Calculations on Mo(CO)6 adsorbed on OH-terminated amorphous SiO2 (4.1 OH nm⁻²) (surface cell area 1.45 nm²) with ωB97M-V//r2SCAN+rVV10 (remark: not checked against measurements; one patch of a glass that a learned potential made; the slab has a lower form) yield a molecular adsorption energy (negative if bound) of -0.78 eV.
With optB88-vdW//r2SCAN+rVV10, we obtain for HfCl4 adsorbed on a full inhibitor layer of pyridine (bound by pyridine + H* → C5H6N*; 1.4 per nm²), less one molecule per cell, on OH-terminated amorphous TiO2 (4.1 OH nm⁻²) (surface cell area 1.46 nm²) (remark: not checked against measurements; one patch of a glass that a learned potential made) a molecular adsorption energy (negative if bound) of -2.29 eV.
Calculations on methoxytrimethylsilane adsorbed on OH-terminated amorphous HfO2 (6.7 OH nm⁻²) (surface cell area 1.19 nm²) with HSE06-D3(BJ)//r2SCAN+rVV10 (remark: not checked against measurements; one patch of a glass that a learned potential made) yield a molecular adsorption energy (negative if bound) of -1.39 eV.
Calculations on H2O adsorbed on a full inhibitor layer of (dimethylamino)trimethylsilane (bound by SiMe3(NMe2) → SiC5H14N* + ½ H2; 1.8 per nm²) on bare Pt(111) surface (surface cell area 1.67 nm²) with RPBE//r2SCAN+rVV10 (remark: r2SCAN+rVV10 missed its lab check on layers' densities and losses) yield a molecular adsorption energy (negative if bound) of 0.21 eV.